Calculated properties

r²SCAN+rVV10 predicts that the (11-20) face of 4H-SiC, initially bare, after adsorbing 14.9 HCl per square nanometre (surface area of 1.07 nm² per cell) (remark: a rebuilt layer, which a real surface needn't reach; from a provisional projection) has a bond-averaged Cl-Si ICOHP for added Cl atoms with Si coordination number 1 of -7.45 eV and a mean ICOBI per Cl–Si bond, added Cl with 1 Si neighbors of 0.87.